Calculated properties

* SnSiGe2 [P3m1], (11-20) surface, 8.2 Å film, hydrogen-capped: LDA ionization potential 4.54 eV
* tetragonal Cu$_{4}$SiGeO$_{8}$ [I$\bar{4}$m2, tetragonal]: GGA-PBEsol computed electronic band gap 0.00 eV
* trigonal CaV$_{2}$As$_{2}$ [P$\bar{3}$m1, trigonal]: PET-OMat-S (machine-learned potential) single-crystal elastic constant C44 44.43 GPa
* orthorhombic WMoTe$_{4}$ [Pmn2$_{1}$, orthorhombic], two-dimensional (2D) nanosheet, 1 layer: LDA (remark: doubtful: it includes the strain energy of another functional's geometry) energy of cleavage 0.23 J m-2